Computed values

Within r²SCAN, Tc3Ir/a-ZrO2 (remark: a learned potential made the glass) is found to have a vacuum WF of the gate electrode with the dielectric removed of 4.401 eV and an unrelaxed work of adhesion of 2.617 J/m^2. Within r2SCAN+rVV10, a film of TiW(111) [Fd-3m] [bcc (111)] on Ni3B(010) [Pnma] is found to have a work of separation of 6.23 J/m^2, a shortest interatomic distance across the interface of 2.36 Å and a junction contact potential of -1.00 eV. the LiInI4O12 bilayer was studied in r2SCAN+rVV10, where its work of separation equals 0.608 J/m^2, its shear stiffness Ks equals 42.0 GPa/nm and its spacing between the closest atomic planes of the two layers equals 1.264 Å. Within r2SCAN+rVV10, a film of MgCu2(111) [Fd-3m] on WN(0001) [P-6m2] is found to have a work of separation of 4.93 J/m^2, a shortest interatomic distance across the interface of 2.64 Å and a junction contact potential of -0.78 eV. a Pd(111)/Sc2Si2O7(110) (thortveitite type) stack was studied in r2SCAN+rVV10 (remark: this method failed a lab check: a work of adhesion's change between two substrates), where its work of separation equals 0.99 J/m^2, its work of adhesion (limited to the metal's work of cohesion) equals 0.99 J/m^2 and its contact angle equals 118 °. a film of ScN(100) [Fm-3m] on In4Sn3O12(01-1) [P-1] was studied in r2SCAN+rVV10, where its work of separation equals 1.38 J/m^2, its shortest interatomic distance across the interface equals 2.13 Å and its potential step due to the interface dipole equals -1.13 eV. Within r2SCAN+rVV10, F-43m InP(110) on I-42d CuInSe2(110) is found to have a work of separation of 1.39 J/m^2, a shortest interatomic distance across the interface of 2.22 Å and an interface dipole barrier of -0.17 eV. Within dielectric-dependent PBE0, the GaAs–a-Al0.8Tm0.2O1.5 interface (remark: a learned potential made the glass; this method failed its lab check; 4f levels left out) is found to have a theoretical Eg,ins of 6.916 eV.